First-principles data

Within EAM (force field), PdTa2 (I4/mcm) is found to have a K0 of 224 GPa. Within r2SCAN, AlInO6Y2 (P21/c) is found to have an Y-site bond length averaged over the 6 nearest neighbours of 2.348 Å.